## ZrO(CO3) (Pnma)
r²SCAN+rVV10 results
E_form: -2.5 eV per atom

## Cs9In5Si7O26 (P1, no. 1)
r²SCANh results
theoretical Eg (direct): 1.84 eV
volumetric mass density: 4.99 g/cm3
ΔE vs. competing phases: 98 meV per atom

## PoTeSe (P3m1), (11-20) surface
r²SCAN+rVV10 results
E_surf: 0.6 J m⁻²

## K2Na3B3 (P-3m1, no. 164)
DFT-r2SCAN results
E_form: 0.2 eV per atom

## (11-20)-oriented Ca3Pm3TlSnN2 surface (R-3m, no. 166)
r²SCAN+rVV10 results
E_surf: 1.2 J m⁻²

## Ho2Cr2O7 (I41/a, no. 88)
r²SCAN+U results
cell volume per atom: 11 Å^3/atom

## RbScCl3 (P63/mmc, no. 194)
HSEsol results
highest magnetic moment on any atom: 0.43 Bohr magnetons
magnetization: 0.00 T

## Cu3PdO4 (Cmmm, no. 65)
r²SCAN+U+rVV10 results
E_form: -0.8 eV per atom